Computed values

Calculations on Cr substituting for Al in alpha-Al2O3 (lowest-energy configuration for each charge state) with HSE06 hybrid DFT (remark: not checked against measurements) yield a transition level above valence band (0/-1) of 5.97 eV, a pressure coefficient of the transition level's height above the valence band (0/-1) of 29 meV/GPa and a pressure coefficient of the transition level's depth below the conduction band (0/-1) of 22 meV/GPa.
With transition-state theory on r2SCAN+rVV10, we obtain for the reaction Mo(PhEt)2 → C16H19Mo* + H* (by C-H scission; Mo(PhEt)2 = bis(ethylbenzene)molybdenum) at a full inhibitor layer of butylphosphonic acid (bound by BuPO3H2 → PC4H10O3* + ½ H2; 5.4 per nm²), less one molecule per cell, on bare W(110) (1.48 nm² cell, gas at 10 Pa) (remark: not checked against measurements; an unconfirmed saddle; assumes that the H is carried off; the reference layer relaxed to a lower form; with estimated vibrations) a log10 of the net rate per site in s⁻¹, ignoring competing reactions (150 °C) of -19.8, a log10 of the net rate per site in s⁻¹, ignoring competing reactions (250 °C) of -16.6 and a log10 of the net rate per site in s⁻¹, ignoring competing reactions (350 °C) of -14.4.